Computed values

* single-silanol-terminated (101) surface of α-cristobalite SiO$_2$ with a hydroxyl density of 4.9 nm⁻², etch step (*CH2)Si(CH3)3 + H2O(g) → *CH3 + Si(CH3)3(OH)(g) (H2O breaking the last Si-C back bond), 1.63 nm² cell: transition-state theory on RPBE//r²SCAN+rVV10 (remark: r2SCAN+rVV10 missed its lab check on barriers) log10 reaction rate (s⁻¹ per free site, from gas, 1 Torr, 25 °C) -32.7, log10 reaction rate (s⁻¹ per free site, from gas, 1 Torr, 250 °C) -18.3, log10 reaction rate (s⁻¹ per free site, from gas, 1 Torr, 600 °C) -10.6, common logarithm of the rate coefficient in s⁻¹ for crossing the barrier from the adsorbed state at 25 °C -24.9, common logarithm of the rate coefficient in s⁻¹ for crossing the barrier from the adsorbed state at 250 °C -9.3